Computed values

Formula	Symmetry	Case	Functional	Remark	Result
I4/m Ti5Te4(110) on Im-3m W(110)	-	-	r2SCAN+rVV10	-	separation work 2.32 J m-2; shortest interatomic distance across the interface 2.58 Å; contact potential Vc -1.17 eV
orthorhombic AlInN2 (100) [wurtzite (11-20)]/hexagonal InN (10-10) interface	-	-	r2SCAN+rVV10 with HSE06 band edges	-	barrier height for holes going from the film to the substrate -0.851 eV; barrier height for electrons going from the substrate to the film 0.980 eV
tetragonal SrS2 (112)/hexagonal MoS2 (0001) interface	-	-	r2SCAN+rVV10 with HSE06 band edges	-	barrier height for holes going from the film to the substrate 0.856 eV; barrier height for electrons going from the substrate to the film 1.79 eV
I-42d CuInS2(110) on Fd-3m Si(110)	-	-	r2SCAN+rVV10	-	separation work 2.20 J m-2; shortest interatomic distance across the interface 2.23 Å; interface dipole -0.233 eV
Ir(001) on LiCl(110) (rock salt structure)	-	-	r2SCAN+rVV10 with HSE06 band edges	-	n-type barrier height 4.07 eV
NaCl-type NaH (100)/orthorhombic MgGeN2 (010) interface, fit 2	-	-	r2SCAN+rVV10 with HSE06 band edges	-	barrier height for holes going from the film to the substrate -0.263 eV; barrier height for electrons going from the substrate to the film 0.467 eV
trigonal La2O2Se (01-11)/chalcopyrite MgGeAs2 (110) interface	-	-	r2SCAN+rVV10 with HSE06 band edges	-	barrier height for holes going from the film to the substrate -1.18 eV; barrier height for electrons going from the substrate to the film 0.570 eV
cubic FeSi (100)/tetragonal GeO2 (100) interface	-	-	r2SCAN+rVV10 with HSE06 band edges	-	barrier height for holes going from the film to the substrate 2.86 eV; barrier height for electrons going from the substrate to the film 0.565 eV
orthorhombic CaTiO3 (100) deposited on cubic GaSb (110)	-	-	r2SCAN+rVV10	-	separation work 0.407 J m-2; shortest interatomic distance across the interface 1.94 Å; interface dipole -0.863 eV
Fm-3m TiC(100) on Fm-3m ZrO2(111)	-	-	r2SCAN+rVV10 with HSE06 band edges	this method failed a lab check: a barrier's change between two metals on one substrate	n-type barrier height 1.75 eV; p-type barrier height 3.24 eV
cubic AlAs (110) deposited on rhombohedral CuGaO2 (01-12)	-	-	r2SCAN+rVV10	-	separation work 0.816 J m-2; shortest interatomic distance across the interface 1.79 Å; interface dipole 0.381 eV
junction between Al0.4375Ga0.5625As0.8125P0.1875 and GaAsP (6.25% P) on a (110) GaAs substrate	-	-	HSE06 with spin–orbit coupling	-	barrier height for electrons going from the first layer to the second layer -0.297 eV; barrier height for holes going from the first layer to the second layer -0.303 eV; calculated bandgap of the first layer 1.95 eV; calculated bandgap of the second layer 1.35 eV
cubic Ar (110)/monoclinic Cu2SnS3 (010) interface	-	-	r2SCAN+rVV10 with HSE06 band edges	-	barrier height for holes going from the film to the substrate -5.58 eV; barrier height for electrons going from the substrate to the film 4.23 eV
NiGa on ZnSe(110)	-	-	r2SCAN with HSE06 band edges	this method failed a lab check: a barrier's change between two contacts on one III–V crystal; this method failed a lab check: a barrier's change between two nitrides or other such compounds on Si or Ge	n-type barrier height 1.18 eV; p-type barrier height 1.11 eV
α-In2Se3 monolayer (octahedral In down) contacted by NiTe2	-	-	r2SCAN+rVV10 with HSE06 band edges	this method failed a lab check: a barrier's change between two contacts, against spectra	n-type barrier height -0.295 eV; p-type barrier height 1.83 eV
cubic BaZrO3 (100) deposited on cubic Si (100)	-	-	r2SCAN+rVV10	-	shortest interatomic distance across the interface 1.70 Å; interface dipole -1.87 eV
Fm-3m LaSe(100) on Im-3m V(100)	-	-	r2SCAN+rVV10	-	separation work 1.77 J m-2; shortest interatomic distance across the interface 2.67 Å; contact potential Vc -1.42 eV
trigonal CaMg2Bi2 (0001)/orthorhombic Cs2Se3 (110) interface	-	-	r2SCAN+rVV10 with HSE06 band edges	-	barrier height for holes going from the film to the substrate 1.47 eV; barrier height for electrons going from the substrate to the film 0.400 eV
fcc Au (111) on monoclinic ScTaO4 (110), fit 2	-	-	r2SCAN+rVV10 with HSE06 band edges	this method failed a lab check: a barrier's change between two metals on one substrate	n-type barrier height 2.43 eV; p-type barrier height 3.36 eV
orthorhombic KAs (001) deposited on cubic BaSnO3 (100)	-	-	r2SCAN+rVV10	-	separation work 1.07 J m-2; shortest interatomic distance across the interface 2.63 Å; interface dipole -2.13 eV
a-Al2O3 with a Cu metal gate	-	-	r²SCAN	a learned potential made the glass; this method failed a lab check: effective work function on HfO₂	effective gate work function φm,eff 4.11 eV
Sb (0001)–litharge-structured SnO (001) interface	-	-	r2SCAN+rVV10	-	interlayer distance at the interface 3.08 Å
C2/m Hf2Te(001) on P4/mmm TaRu(101)	-	-	r2SCAN+rVV10	-	separation work 2.35 J m-2; shortest interatomic distance across the interface 2.53 Å; contact potential Vc -1.21 eV
Fm-3m NaBr(100) on R-3m RbDyO2(0001)	-	-	r2SCAN+rVV10 with HSE06 band edges	4f levels left out	barrier height for holes going from the film to the substrate -4.38 eV; barrier height for electrons going from the substrate to the film -4.08 eV
ZnPS3 on SnSe2	-	-	r2SCAN+rVV10 with HSE06 band edges	this method failed a lab check: barrier for holes	barrier height for holes going from the bottom layer to the top layer 0.279 eV
a-SiO2 with an Au3Co metal gate	-	-	r²SCAN	a learned potential made the glass	effective gate work function φm,eff 4.85 eV; vacuum work function of the electrode cleaved from the insulator 5.11 eV; unrelaxed W_sep 0.078 J m-2
PdIn/AlSb (001) contact	-	-	r²SCAN	-	specific interface energy γi 0.381 J m-2
rhombohedral Zr3O (10-11) deposited on orthorhombic PtSi (011)	-	-	r2SCAN+rVV10	-	separation work 3.53 J m-2; shortest interatomic distance across the interface 2.61 Å; contact potential Vc -1.77 eV
cubic Li2Se (110) deposited on cubic BaSnO3 (100), fit 2	-	-	r2SCAN+rVV10	-	separation work 1.28 J m-2; shortest interatomic distance across the interface 2.01 Å; interface dipole 0.588 eV
pyrite-type PtAs2 (100)/hexagonal InGaO3 (11-20) interface	-	-	r2SCAN+rVV10 with HSE06 band edges	-	barrier height for electrons going from the substrate to the film 0.142 eV
Y4AlN3	P63/mmc	(21-30) surface	r²SCAN	-	work function Φ 2.46 eV
Fm-3m TiC(100) on Fm-3m K2SnCl6(100)	-	-	r2SCAN+rVV10 with HSE06 band edges	this method failed a lab check: a barrier's change between two metals on one substrate	n-type barrier height 0.765 eV; p-type barrier height 2.93 eV